DFT results

We ran r2SCAN+rVV10 on the reaction 1/2 Cl2(g) → Cl(surface) on Cl-covered In0.5Ga0.5As(110) at a coverage of 12.3 Cl atoms/nm², starting from the clean surface (cell area 1.46 nm²) (remark: this method missed its lab check on metals; a rebuilt layer, which a real surface needn't reach; the alloy is an ordered stand-in) and found that its mean energy change of the reaction on going from zero to this coverage is -1.67 eV and its average ΔE of reaction over the coverage range from 11.0 per nm² to the present coverage is -1.26 eV.
When 2H-phase MoTe2 (P63/mmc) with 1.56% P-for-Te substitution (dopant concentration 4.1×10²⁰ cm⁻³) (bulk layered structure, periodically repeated neutral impurities, r2SCAN+rVV10 lattice of the pure host, spin-orbit coupling not included) is calculated with LAK on r2SCAN+rVV10 geometries (remark: not checked against measurements), the magnetic moment per dopant atom is 0.99 Bohr magnetons, the magnetisation projected onto the P atom is 0.16 Bohr magnetons and the magnetic moment on the atoms neighboring P is 0.25 Bohr magnetons.
When lanthanum-site iron in A-type La2O3 (charge +2, spin 7/2, about Cs symmetry, nucleus: La with 8 O at 2.35 to 2.85 Å, 4.2 Å from the atom with the most spin) is calculated with DD-PBE0 on HSE06 geometries, the spin density integrated over the atom's Voronoi cell is -0.010 electrons.
When the band of the scissor of CH2 bonded to two C (mixed with the antisymmetric deformation of CH3 bonded to C; one mode per cell) at the reacting site after the step O-H* + Si(nPr)Cl3 → O-Si(nPr)Cl2* + HCl on HfO2(-111) (monoclinic, hydroxylated, terminal OH 2.3/nm², bridging OH 2.3/nm²) (simulation cell of 1.3 nm²) is calculated with DFT-PBEsol (remark: such values missed their lab check in r2SCAN+rVV10; the product may have lower forms), the harmonic normal-mode frequency is 1414 1/cm.
We ran optB86b-vdW on r2SCAN geometries on In solute in TiC (Fm-3m) (element-rich limits at μ_i = μ_i(pure element) or where a vacancy formation energy reaches zero, other compounds neglected) (remark: the same calculation in r2SCAN missed its lab check) and found that its equilibrium activation energy for diffusion by the C vacancy mechanism, relative to its most stable site (Ti-rich limit) is 2.98 eV and its equilibrium activation energy Q for diffusion via C vacancies in the C-rich limit, measured from its lowest-energy site is 4.81 eV.
When N_O-H complex near the a-Al2O3/a-In3GaZn2O8 interface (6.9 Å into the a-In3GaZn2O8 from interface 1) is calculated with HISS (remark: one site in one model; includes a wider rearrangement of the stack; not checked against measurements), the binding energy of H relative to a free H atom (positive if bound), charge state +3 before and after binding is 3.31 eV and the binding energy of H relative to a free H atom (positive if bound), charge state +1 before and after binding is 3.77 eV.
When diffusion of the pair of substitutional Cl and a vacancy on Al sites along the Σ3 (111)[1-10] symmetric tilt grain boundary in CsCl-type IrAl is calculated with DFT-PBEsol (remark: not checked against measurements), the migration energy barrier in the [1-10] direction is 1.50 eV, the migration energy barrier in the [11-2] direction is 1.50 eV, the lowest-direction migration energy relative to bulk is -0.81 eV and the migration barrier in the easiest direction minus the bulk's, plus the segregation energy is -0.73 eV.
We ran ωB97M-V//ωB97X-D3(BJ) on the gas-phase dissociative electron attachment e⁻ + YCl2(NEt2) → YCl(NEt2)⁻ (rearranged) + Cl (remark: not checked against measurements) and found that its thermodynamic threshold energy at 0 K is 4.45 eV.
When a Ga atom (bonded to 4 O at 1.80 to 1.89 Å) (the higher in coupling of 2 such) in am-Ga2O3 (quenched sample no. 7, free of defects) is calculated with DFT-r2SCAN (remark: such values missed their lab check; a learned potential made the glass; the sign means little, as η is near 1), the gallium-71 quadrupolar coupling C_Q is 19.2 MHz and the EFG tensor asymmetry is 0.95.
When gallium-site antimony in zinc-blende GaP (F-43m) (charge -1, spin 1/2, about C3v symmetry, nucleus: P with 4 Ga at 2.36 to 2.37 Å, 3.85 Å from the atom with the most spin, mean of 3 alike) is calculated with DFT-HSE06 (remark: the isotropic part lacks core polarization), the isotropic component of the phosphorus-31 hyperfine tensor is 52.1 MHz and the dipolar ³¹P hyperfine coupling T (A∥ = A_iso + 2T) is 1.95 MHz.
We ran transition-state theory on ωB97M-V//r2SCAN+rVV10 on the reaction H(g) + H* → H2(g) (abstraction by a radical) at a surface N adatom on AlN (0001) growth surface, 2×2, with N adatoms and H surface coverage (surface supercell of 1.00 nm²) (remark: r2SCAN+rVV10 missed its lab check on barriers) and found that its log₁₀ of the rate of crossing the barrier from the gas, per free site, in s⁻¹, at p = 1 Torr and T = 1100 °C is 3.2, its log₁₀ of the rate of crossing the barrier from the gas, per free site, in s⁻¹, at p = 1 Torr and T = 1350 °C is 3.6 and its log₁₀ of the rate of crossing the barrier from the gas, per free site, in s⁻¹, at p = 1 Torr and T = 1600 °C is 3.9.
When a Hf atom (bonded to 5 O at 1.91 to 2.17 Å; 2.5 Å from the defect's centre; at the SiO2/HfO2 interface nearest the channel's upper face) at an O vacancy (charge 0; 0.9 Å into the amorphous SiO2 from the SiO2/HfO2 interface nearest the channel's upper face) in a stack of HfO2/SiO2 on Si(001) is calculated with r2SCAN ΔSCF on HSE06 geometries (remark: atoms' shifts narrowly missed their lab check; one small model of the interface; includes a wider rearrangement of the stack; its carriers may lie in a trap of the stack's own; atoms move off their sites; a lower structure may be missing; a final state kept from drawing electrons into an empty level; the frozen core made Hf's shifts 21% too large in test molecules), the Hf 4f XPS peak shift toward higher binding energy from the average position inside the amorphous HfO2 before the defect is introduced is 0.24 eV.